compound	system	functional	remark	result
Hf(OtBu)4 adsorbed on TiN(111), with a full layer of O in the places of the next N	coverage 0.68 per nm², intact	rev-vdW-DF2	not checked against measurements; an idealized termination; a bond of the surface opens	adsorption energy E_ads (negative = exothermic) -1.21 eV
SiF2 adsorbed on Si-terminated Mo5Si3(110)	-	r2SCAN+rVV10//rev-vdW-DF2	the same calculation in rev-vdW-DF2 missed its lab check	E_ads (negative if bound) -2.60 eV; formation energy taking HF(g), SiH4(g) and H2(g) as reference states -3.46 eV
AlCl3 on an isolated h-BN monolayer (no support)	non-dissociative adsorption, θ = 0.74 nm⁻²	CCSD(T)-corrected RPA+rSE//r2SCAN+rVV10	not checked against measurements; counts from the monomer, though the vapour can be largely dimers	adsorption energy E_ads (negative = exothermic) -0.73 eV
Ru(EtCp)2 adsorbed on bare rutile TiO2(110)	non-dissociative adsorption, θ = 0.87 nm⁻²	rev-vdW-DF2//r2SCAN+rVV10	not checked against measurements; depends on the slab's thickness	adsorption energy E_ads (negative = exothermic) -0.99 eV
SiHF3 adsorbed on Rh(211)	-	RPBE//rev-vdW-DF2	the same calculation in rev-vdW-DF2 missed its lab check; some starts fell apart, so it may be short-lived	E_ads (negative if bound) 0.14 eV; formation energy taking HF(g), SiH4(g) and H2(g) as reference states -3.38 eV
adsorbed CF2 on a bare β-Ga2O3 (010) surface	non-dissociative adsorption, θ = 0.73 nm⁻²	ωB97M-V//r2SCAN+rVV10	not checked against measurements; the surface is metastable, as it has a lower form; at best metastable, as a reacted form is lower in r2SCAN+rVV10; a bond of the surface opens	adsorption energy E_ads (negative = exothermic) -2.47 eV
GaMe3 adsorbed on hydroxylated bixbyite In2O3(111), with 3.4 bridging OH per nm²	non-dissociative adsorption, θ = 0.56 nm⁻²	RPBE-D3//r2SCAN+rVV10	not checked against measurements; at best metastable, as a reacted form is lower in r2SCAN+rVV10	adsorption energy E_ads (negative = exothermic) -1.01 eV
H2O/GaAs(110) adsorption system with a bare substrate	non-dissociative adsorption, θ = 0.74 nm⁻²	RPBE-D3//r2SCAN+rVV10	the same calculation in r2SCAN+rVV10 missed its lab check	adsorption energy E_ads (negative = exothermic) -0.71 eV
MeSH adsorbed on Si(100)-(2×1), with one Cl on each dimer atom	non-dissociative adsorption, θ = 0.85 nm⁻²	RPBE-D3//r2SCAN+rVV10	not checked against measurements	adsorption energy E_ads (negative = exothermic) -0.22 eV
SiH3(NMe2) adsorbed on bare Cu2O(111)	non-dissociative adsorption, θ = 0.81 nm⁻²	HSE06-D3//r2SCAN+rVV10	not checked against measurements; at best metastable, as a reacted form is lower in r2SCAN+rVV10	adsorption energy E_ads (negative = exothermic) -1.79 eV
atomic N adsorbed on 4H-SiC(0001), with one H on each top Si atom	coverage 1.02 per nm²	r2SCAN+rVV10	not checked against measurements; at best metastable, as a reacted form is lower in r2SCAN+rVV10; a bond of the surface opens	adsorption energy E_ads (negative = exothermic) -1.83 eV; adsorption energy relative to ½ N2 2.97 eV
ZnEt2 adsorbed on amorphous HfO2 with 6.7 OH per nm²	non-dissociative adsorption, θ = 0.84 nm⁻²	RPA+rSE@PBEsol//r2SCAN+rVV10	not checked against measurements; one small patch, and a learned potential made the glass	adsorption energy E_ads (negative = exothermic) -1.02 eV